Sr4GeS5 in I4/m, No. 87 by PET-MAD-S 1.6 (machine-learned potential) → lowest zone-centre optic mode frequency (negative when imaginary) -176.6 cm⁻¹
HgMg4S5 in I-4 by LAK → calculated electronic band gap 3.21 eV
Ir2PbB2 in I4/mmm, No. 139 by SCAN (remark: doubtful) → near-Fermi-level density of states (DOS, window half-width ≈ 0.2 eV) 0.449 states/eV per atom
Zn2Cd2S3Se in Pmm2 by DFT-PBEsol → volume per atom 22.7 Å³/atom